| formula | space group | case | method | result |
|---|---|---|---|---|
| Bi2LuO4F | C2/m | - | r²SCAN+D3(BJ)-ATM | lowest ω_opt(Γ) (< 0 if imaginary) 60.88 cm^-1; mean electronic dielectric constant ε∞ 5.236; isotropically averaged refractive index n(λ → ∞) 2.288 |
| O1 S2 Y2 | Ibam | - | DFT-r2SCAN | hole conductivity effective mass (directional harmonic mean) 0.502 m0; highest Gamma-point phonon wavenumber of the calculated cell 545.1 cm^-1 |
| Al2 In1 N4 Sc1 | P-4m2 | P = 2.5 GPa | DD-r²SCANH | calculated band gap Eg 3.61 eV |
| MgSnAsSb | R3m | - | SevenNet-l3i5 (machine-learned potential) | E_form -0.22 eV/atom |